First-principles data

Compound; Space group; Functional; Average nearest-neighbor distance around Ca (CN = 6) [Å]; Average nearest-neighbor distance around Sr (CN = 6) [Å]
ordered Sr0.5Ca0.5Cd2P2; C2/m, monoclinic; DFT (PBEsol); 3.007; 3.038